DFT results

zinc-blende aluminum phosphide (space group F-43m), P-site Sb / DD-RSH-CAM / nearest-neighbor Sb-Al distance (charge state +1) 2.58 Å / Sb dopant offset from the lattice site at q = +1 0.07 Å